{"formula": "trigonal Pb4Nb2O9", "sg": "P-3m1", "case": "at 8 gigapascals", "xc": "r2SCAN", "volumetric strain [%]": -7.304}
{"formula": "rhombohedral ordered CaHf0.5Zr0.5S3", "sg": "R3", "case": "at 8 gigapascals", "xc": "PBE", "volumetric strain [%]": -9.197}
{"formula": "trigonal ordered Si0.5Ge0.25Sn0.25", "sg": "P3m1", "case": "at 4 gigapascals", "xc": "PBE", "volumetric strain [%]": -5.551}
{"formula": "rhombohedral GaBNSb", "sg": "R3m", "case": "at 6 gigapascals", "xc": "PBEsol", "volumetric strain [%]": -4.849}
{"formula": "tetragonal La2ScAlO6", "sg": "P4/mmm", "case": "at 6 gigapascals", "xc": "r2SCAN", "volumetric strain [%]": -2.955}
{"formula": "hexagonal BeAl", "sg": "P-6m2", "case": "at 8 gigapascals", "xc": "LDA", "volumetric strain [%]": -6.804}
{"formula": "L10 iron palladium", "case": "at 2.5 gigapascals", "xc": "PBEsol", "volumetric strain [%]": -1.230}
{"formula": "Ru2PtAg", "sg": "P3m1", "case": "at 12 GPa", "xc": "r2SCAN", "volumetric strain [%]": -4.489}
{"formula": "tetragonal ordered NaAuTe0.5Se0.5", "sg": "P4mm", "case": "at 0.5 gigapascals", "xc": "PBEsol", "volumetric strain [%]": -1.285}
{"formula": "trigonal Ba2SrO3", "sg": "P-3m1", "case": "at 4 gigapascals", "xc": "PBE", "volumetric strain [%]": -4.814}
{"formula": "Fe5Pt3Ni2", "sg": "P4/mmm", "case": "at 2.5 GPa", "xc": "PBEsol", "volumetric strain [%]": -1.112}
{"formula": "ZrPCl", "sg": "P-4m2", "case": "at 0.5 GPa", "xc": "PBEsol", "volumetric strain [%]": -0.578}
{"formula": "hexagonal LiVNBr", "sg": "P-6m2", "case": "at 4 gigapascals", "xc": "PBE+D3(BJ)", "volumetric strain [%]": -5.061}
{"formula": "trigonal ordered Mg0.5Cd0.5S", "sg": "P3m1", "case": "at 2 gigapascals", "xc": "LDA", "volumetric strain [%]": -2.866}
{"formula": "trigonal PbCdS2", "sg": "P3m1", "case": "at 3 gigapascals", "xc": "r2SCAN", "volumetric strain [%]": -6.130}
{"formula": "GeBi2S2Te2", "sg": "R3m", "case": "at 1 GPa", "xc": "rVV10", "volumetric strain [%]": -2.471}
{"formula": "SrFeNO2", "sg": "P4/mmm", "case": "at 7.5 GPa", "xc": "PBEsol", "volumetric strain [%]": -4.283}
{"formula": "SnCdTe2", "sg": "P-6m2", "case": "at 2 GPa", "xc": "rev-vdW-DF2", "volumetric strain [%]": -10.05}
{"formula": "rhombohedral PtCu6", "sg": "R-3m", "case": "at 2.5 gigapascals", "xc": "r2SCAN", "volumetric strain [%]": -1.386}
{"formula": "ZnGeN2", "sg": "R3m", "case": "at 3 GPa", "xc": "PBEsol", "volumetric strain [%]": -1.713}
{"formula": "trigonal Ga5AlSb6", "sg": "P3m1", "case": "at 6 gigapascals", "xc": "r2SCAN", "volumetric strain [%]": -8.594}
{"formula": "trigonal Pb3GeSn2", "sg": "P3m1", "case": "at 2 gigapascals", "xc": "r2SCAN", "volumetric strain [%]": -4.679}
{"formula": "tetragonal ordered In0.25Ga0.25Al0.5N", "sg": "P-42m", "case": "at 2.5 gigapascals", "xc": "PBE", "volumetric strain [%]": -1.425}
{"formula": "tetragonal Y3Si6N11", "sg": "P4bm", "case": "at 12 gigapascals", "xc": "r2SCAN", "volumetric strain [%]": -7.100}
{"formula": "hexagonal ScInO3", "sg": "P6_3/mmc", "case": "at 6 gigapascals", "xc": "PBEsol", "volumetric strain [%]": -3.340}
{"formula": "rhombohedral ordered LiTa0.5Nb0.5O3", "sg": "R-3", "case": "at 2 gigapascals", "xc": "PBEsol", "volumetric strain [%]": -1.314}
{"formula": "tetragonal HfSn3Se8", "sg": "P-4m2", "case": "at 4 gigapascals", "xc": "PBE+D3(BJ)", "volumetric strain [%]": -6.951}
{"formula": "tetragonal Ba2CuTeSe6", "sg": "I4/m", "case": "at 1 gigapascals", "xc": "r2SCAN", "volumetric strain [%]": -2.279}
{"formula": "tetragonal RbCuMnN2", "sg": "P-4m2", "case": "at 6 gigapascals", "xc": "PBE", "volumetric strain [%]": -7.608}
{"formula": "alpha-quartz silicon dioxide", "sg": "P3_221", "case": "at 16 gigapascals", "xc": "PBEsol", "volumetric strain [%]": -22.61}
{"formula": "rhombohedral bromide of Millon's base (Hg2NBr)", "sg": "R3m", "case": "at 2 gigapascals", "xc": "PBE+D3(BJ)", "volumetric strain [%]": -4.275}
{"formula": "tetragonal CoNi2Si6", "sg": "I4/mmm", "case": "at 1.5 gigapascals", "xc": "PBEsol", "volumetric strain [%]": -0.846}